a free-standing (111) film of 6 cation layers cut from monoclinic (P21/c) HfO2, bare, doped with 2 La for Hf and 1 O vacancy per 49 Å² cell, dopants in the middle layers by LDA on r2SCAN+rVV10 geometries (remark: not checked against measurements) -> ΔE_sol(La) (hex. La2O3 in, monoclinic HfO2 out) 0.860 eV per La, absolute change on doping in the vacuum-level difference between the two faces 0.12 eV
unsupported 6-cation-layer (111) slab cleaved from ferroelectric o-ZrO2 (Pca21), polar axis c, with 1 × (OH⁻ added on the positive face and H⁺ added on the negative face), doped with 2 La for Zr and 1 O vacancy per 46 Å² cell, dopants in the outermost cation layer at the polarization's negative face by r2SCAN+rVV10 (remark: not checked against measurements; includes a lasting rearrangement of the host) -> ΔE_sol(La) (hex. La2O3 in, monoclinic ZrO2 out) -0.690 eV per La